DFT results

At the r²SCAN level, PuUK₂N₄ in P2/m shows a mean Bader basin volume (K) of 19.7 Å³, a mean Bader basin volume (U) of 16.1 Å³, a mean Bader basin volume (Pu) of 17.7 Å³ and a mean Bader basin volume (N) of 16.0 Å³. At the r²SCAN level, Ni₁₅ZrSb₄ in P4/mmm shows a mean Bader basin volume (Zr) of 11.9 Å³, a mean Bader basin volume (Ni) of 11.7 Å³ and a mean Bader basin volume (Sb) of 16.3 Å³. According to r²SCAN, calcium hexafluoroplatinate in C2/m has a mean Bader basin volume (Ca) of 12.1 Å³, a mean Bader basin volume (Pt) of 12.3 Å³ and a mean Bader basin volume (F) of 16.2 Å³. At the r²SCAN level, Ag₂Mg₁₀Y in Fmmm shows a mean Bader basin volume (Y) of 22.2 Å³, a mean Bader basin volume (Mg) of 13.8 Å³ and a mean Bader basin volume (Ag) of 43.0 Å³. According to r2SCAN+rVV10, Cs3BaSr2Cl9 in P-3m1 has a mean Bader basin volume (Cs) of 43.3 Å³, a mean Bader basin volume (Ba) of 26.7 Å³, a mean Bader basin volume (Sr) of 17.8 Å³ and a mean Bader basin volume (Cl) of 38.7 Å³. At the r²SCAN level, HfTb₂S₅ in Pnma shows a mean Bader basin volume (Tb) of 15.7 Å³, a mean Bader basin volume (Hf) of 12.1 Å³ and a mean Bader basin volume (S) of 23.8 Å³. At the r²SCAN level, Sn₃InAg₄Ca₂ in P4̄m2 shows a mean Bader basin volume (Ca) of 16.0 Å³, a mean Bader basin volume (Ag) of 24.7 Å³, a mean Bader basin volume (In) of 24.4 Å³ and a mean Bader basin volume (Sn) of 28.6 Å³. According to r²SCAN, Cs₃B₆H₁₂Se₄Br in P6₃mc has a mean Bader basin volume (Cs) of 38.7 Å³, a mean Bader basin volume (B) of 4.3 Å³, a mean Bader basin volume (H) of 11.2 Å³, a mean Bader basin volume (Se) of 29.4 Å³ and a mean Bader basin volume (Br) of 45.4 Å³. According to r²SCAN, Ni₉GeAs₂ in P4/mmm has a mean Bader basin volume (Ni) of 10.4 Å³, a mean Bader basin volume (Ge) of 12.4 Å³ and a mean Bader basin volume (As) of 13.9 Å³. At the r²SCAN level, Zn₃V₂Zr₄C₃ in C2/c shows a mean Bader basin volume (Zr) of 14.0 Å³, a mean Bader basin volume (V) of 10.3 Å³, a mean Bader basin volume (Zn) of 20.7 Å³ and a mean Bader basin volume (C) of 13.2 Å³. According to r2SCAN+rVV10, BiSbS₃ in C2/m has a mean Bader basin volume (Bi) of 22.6 Å³, a mean Bader basin volume (Sb) of 22.5 Å³ and a mean Bader basin volume (S) of 27.5 Å³. At the r²SCAN level, Rh₃NiV₂ in Cmmm shows a mean Bader basin volume (V) of 9.4 Å³, a mean Bader basin volume (Ni) of 11.2 Å³ and a mean Bader basin volume (Rh) of 15.9 Å³. According to r2SCAN+rVV10, PaHgPbBr₆ in P3̄1c has a mean Bader basin volume (Pb) of 25.8 Å³, a mean Bader basin volume (Hg) of 43.3 Å³, a mean Bader basin volume (Pa) of 21.1 Å³ and a mean Bader basin volume (Br) of 41.8 Å³. According to r²SCAN, Cu₆Pd₁₂Cr in R3̄ has a mean Bader basin volume (Cr) of 10.4 Å³, a mean Bader basin volume (Pd) of 15.5 Å³ and a mean Bader basin volume (Cu) of 11.4 Å³. At the r²SCAN level, BiTi₂As in P6₃/mmc shows a mean Bader basin volume (Ti) of 11.3 Å³, a mean Bader basin volume (Bi) of 31.8 Å³ and a mean Bader basin volume (As) of 25.2 Å³. At the r²SCAN level, Mg₃Cs₂H₈ in C2/m shows a mean Bader basin volume (Cs) of 39.0 Å³, a mean Bader basin volume (Mg) of 6.1 Å³ and a mean Bader basin volume (H) of 15.1 Å³. At the r²SCAN level, Ga₇Zn₂Mg₂ in C2/m shows a mean Bader basin volume (Mg) of 6.8 Å³, a mean Bader basin volume (Zn) of 21.5 Å³ and a mean Bader basin volume (Ga) of 20.4 Å³. According to r²SCAN, Cu₂Yb in Imma has a mean Bader basin volume (Yb) of 16.2 Å³ and a mean Bader basin volume (Cu) of 17.9 Å³. According to r²SCAN, Ca6SnGe2 in Immm has a mean Bader basin volume (Ca) of 17.8 Å³, a mean Bader basin volume (Sn) of 61.9 Å³ and a mean Bader basin volume (Ge) of 42.3 Å³. According to r2SCAN+rVV10, CuGdSrTe₂Se in Cmcm has a mean Bader basin volume (Sr) of 19.9 Å³, a mean Bader basin volume (Gd) of 17.6 Å³, a mean Bader basin volume (Cu) of 15.7 Å³, a mean Bader basin volume (Te) of 40.4 Å³ and a mean Bader basin volume (Se) of 30.9 Å³. At the r²SCAN level, NiVP in Pnma shows a mean Bader basin volume (V) of 9.6 Å³, a mean Bader basin volume (Ni) of 10.6 Å³ and a mean Bader basin volume (P) of 14.8 Å³. At the r2SCAN+rVV10 level, C12H18Cl3NO2Si2Ti in P-1 shows a mean Bader basin volume (Cl) of 33.5 Å³. According to r²SCAN, Al₂AuRh in P4/mmm has a mean Bader basin volume (Rh) of 22.8 Å³, a mean Bader basin volume (Au) of 23.7 Å³ and a mean Bader basin volume (Al) of 6.0 Å³. According to r2SCAN+rVV10, C13H23BrO in P21 has a mean Bader basin volume (C) of 7.8 Å³, a mean Bader basin volume (H) of 6.7 Å³, a mean Bader basin volume (O) of 15.5 Å³ and a mean Bader basin volume (Br) of 34.8 Å³.